Computed values

interstitial C near the interface of SiO2 on the polar faces of 4H-SiC (model 3) (0.6 Å into the amorphous SiO2 from interface 2, the C face, (000-1), of 4H-SiC against SiO2, bonded to 1 C + 1 O at charge +2, bonded to 1 C + 1 H + 2 Si at charge -2) was studied in HSE06 (remark: one site in one model; includes a wider rearrangement of the stack; the defect moves or rebonds away from this site; this method missed its lab check), where its defect effective U parameter centered on charge state -1 equals 0.51 eV.
Within DD-PBE0 on HSE06 geometries, Ta on Al's site in alpha-Al2O3 (space group R-3c) (charge 0, spin 1, about C3 symmetry, nucleus: Al with 6 O at 1.81 to 1.99 Å, 3.25 Å from the atom with the most spin, mean of 3 alike) is found to have a ²⁷Al quadrupolar coupling constant of -3.62 MHz and a Voronoi spin population of the atom of 0.006 electrons.
The reaction Ge-Se + HCl → Ge-Cl + H-Se of one molecule with one Ge-Se bond in amorphous GeSe (mean over 3 typical bonds) was studied in PBE0-D3(BJ) on r2SCAN+rVV10 geometries (remark: the same calculation in r2SCAN+rVV10 missed its lab check on reaction energies; a learned potential made the glass; many such bonds gave no path; at some sites the attacked bond doesn't fully break), where its energy of the product minus that of the free molecule plus the empty glass equals 0.82 eV.
Within rev-vdW-DF2//r2SCAN+rVV10, the reaction Zr(SCH3)3* + CH3SH(g) → Zr(SCH3)4* + H* (on O) at a top Zr atom (originally bonded to 6 O) on clean (-111) facet of m-ZrO2 (surface unit cell of 1.33 nm²) (remark: not checked against measurements; a state may be metastable) is found to have a ΔE_rxn for the ligand-uptake step of -0.85 eV.
The band of the C-C stretch of CH bonded to two C and Ru (the lower in wavenumber of 2 such; one mode per cell) at the reacting site before the step O-Ru(C5H5)* + HCOOH → O-Ru(O2CH)* + CpH (earlier: RuCp2 binds at O-H and loses Cp as CpH) on low-cristobalite SiO2(101) (single-silanol coverage: 4.9 nm⁻²) (1.6 nm² supercell) was studied in PBEsol (remark: such values missed their lab check in r2SCAN+rVV10), where its harmonic frequency equals 1106 1/cm.
gaseous Fe(CO)4(PF3)⁻ (doublet, anion of: tetracarbonyl(trifluorophosphine)iron) was studied in ωB97X-D3(BJ) (remark: the ion is at best metastable), where its ZPE correction equals 1.150 eV.
Within transition-state theory on r2SCAN+rVV10, a single Ti adatom at an A step (with a square microfacet) of Cu(111) (remark: this method missed its lab check on barriers; the adatom is metastable, as it's lower once it enters or rearranges the surface; only a scale, as the barrier is under 3 kT) is found to have a per-path rate constant for hopping along the foot of the step at 400 °C of 1.2e+11 s⁻¹.
a free-standing (112) film of 8 cation layers cut from tetragonal (P42/nmc) HfO2 (indexed on a 3.6 × 3.6 × 5.2 Å cell, at +3% biaxial strain, bare) was studied in one-shot HSE06 on r2SCAN+rVV10 orbitals and geometries (remark: not checked against measurements; it may have no barrier to the lower form; only metastable), where its surface energy σ (mean of both faces, relative to the equally strained crystal) equals 1.58 J/m2 and its energy relative to the unstrained bulk monoclinic (P21/c) phase equals 672.1 meV per cation.